Relaxed structures from a DFT study of Sn on Hf's site next to interstitial Cu in HfO2 (P21/c)

They can include metastable forms, forms that only their symmetry keeps from distorting, and reference structures, such as a clean host or a free molecule. Many lattices were held, and may come from another functional. Learned potentials proposed many of the starting structures, and made any amorphous part.

A supercell with the defect (1 Cu, 47 Hf, 96 O and 1 Sn atoms, charge +3), relaxed in r2SCAN:
145
Lattice="-4.2489 10.3633 -5.2169 4.2489 10.3633 5.2169 11.0918 -5.1816 -5.2374" pbc="T T T"
Hf 7.43 5.405 -8.805
O 6.044 6.569 -7.88
O 6.614 3.869 -7.697
O 6.651 9.042 -7.725
O 8.483 0.889 -7.059
O 8.419 6.084 -7.095
O 3.328 5.997 -7.003
O 8.484 11.226 -7.046
Hf 5.023 4.952 -6.679
Hf 5.086 10.165 -6.745
Hf 7.32 2.398 -6.331
Hf 2.231 7.532 -6.317
Hf 7.27 7.595 -6.272
O 9.067 3.506 -6.118
O 3.931 8.628 -6.051
O 9.027 -1.709 -6.048
O 3.879 3.434 -6.004
O 9.009 8.638 -6.03
O -1.232 8.779 -6.011
O 5.756 1.277 -5.364
O 10.848 6.412 -5.371
O 0.639 11.603 -5.366
O 10.845 11.61 -5.355
O 10.819 -3.906 -5.299
O 10.851 1.244 -5.347
O 5.716 6.431 -5.305
O 0.602 6.459 -5.332
O 5.722 11.62 -5.336
O 1.126 9.088 -5.16
Cu -1.703 10.361 -5.238
O 6.214 3.922 -5.11
O 6.217 9.108 -5.103
O 8.089 1.763 -4.476
O -2.157 11.944 -4.453
O 2.931 6.897 -4.419
O 8.047 6.897 -4.427
O 2.93 12.099 -4.414
O 8.028 12.081 -4.426
Hf 9.811 2.839 -4.159
Hf 9.718 13.146 -4.15
Hf 9.722 -2.342 -4.146
Hf 4.653 2.803 -4.142
Hf -0.399 7.897 -4.127
Hf 4.656 7.978 -4.125
Hf 9.76 7.993 -4.143
Hf -0.401 13.209 -4.14
Hf 4.667 13.174 -4.128
Hf 6.94 0.248 -3.792
Hf 11.973 0.217 -3.704
Hf 1.781 5.385 -3.695
Hf 6.875 5.391 -3.698
Hf 11.998 5.388 -3.718
Hf 1.78 10.582 -3.714
Hf 6.858 10.574 -3.689
Hf 11.981 10.574 -3.723
Hf 6.871 15.753 -3.718
O -1.717 9.556 -3.597
O 8.632 -0.802 -3.463
O 3.479 4.306 -3.414
O 8.601 4.31 -3.439
O 3.451 9.474 -3.421
O 8.586 9.499 -3.429
O 3.475 14.679 -3.411
O 8.613 14.699 -3.425
O 5.344 1.32 -2.775
O 10.418 1.355 -2.737
O 0.205 6.516 -2.718
O 5.294 6.506 -2.712
O 10.432 6.524 -2.749
O 0.159 11.703 -2.747
O 5.284 11.691 -2.715
O 10.426 11.718 -2.748
O 5.303 16.875 -2.735
O 5.913 -1.376 -2.582
O 5.783 3.834 -2.502
O 0.663 3.867 -2.505
O 10.921 3.86 -2.511
O 5.773 9.027 -2.501
O 10.915 9.045 -2.536
O 0.57 9.051 -2.521
O 0.687 14.214 -2.516
O 5.794 14.196 -2.502
O 7.601 0.865 -1.833
O 2.496 6.042 -1.799
O 7.622 6.05 -1.818
O 12.745 6.062 -1.816
O 2.482 11.225 -1.821
O 7.607 11.237 -1.797
O 2.533 16.486 -1.813
Hf 4.509 -0.218 -1.683
O 2.559 0.808 -1.664
Sn -0.918 10.248 -1.563
Hf -0.915 4.988 -1.528
Hf 4.22 4.976 -1.528
Hf 9.348 4.974 -1.549
Hf 4.209 10.143 -1.527
Hf 9.338 10.159 -1.547
Hf -0.909 15.302 -1.526
Hf 4.234 15.329 -1.539
Hf 6.486 2.404 -1.097
Hf 11.54 2.372 -1.111
Hf 1.253 2.471 -1.103
Hf 1.317 7.565 -1.072
Hf 6.446 7.552 -1.102
Hf 11.552 7.568 -1.125
Hf 1.34 12.747 -1.089
Hf 6.41 12.719 -1.076
Hf 1.258 17.88 -1.098
O 3.024 3.434 -0.803
O 13.275 3.443 -0.834
O 8.174 3.471 -0.809
O 3.042 8.635 -0.808
O 8.163 8.648 -0.827
O 3.048 13.833 -0.812
O 4.876 6.438 -0.107
O 9.991 6.444 -0.143
O 4.858 11.602 -0.095
O 0.261 3.902 0.11
O 5.357 3.931 0.105
O 10.481 3.927 0.1
O 0.297 9.085 0.137
O 5.364 9.103 0.117
O 10.489 9.127 0.058
O 0.241 14.279 0.098
O 5.356 14.293 0.109
O 0.223 19.486 0.13
O 2.077 6.883 0.804
O 7.201 6.906 0.784
O 12.27 6.932 0.806
O 2.064 12.096 0.803
O 2.085 17.295 0.785
O 7.17 12.059 0.875
Hf 8.934 7.963 1.026
Hf 3.781 7.973 1.079
Hf 3.785 13.172 1.077
Hf 6.026 5.419 1.514
Hf 5.999 10.52 1.511
O 2.579 4.234 1.804
O 2.644 9.507 1.806
O 7.772 9.483 1.818
O 2.619 14.693 1.788
O 4.43 6.503 2.502
O 4.508 11.703 2.531
O 4.945 9.023 2.739
Hf 3.335 10.145 3.7
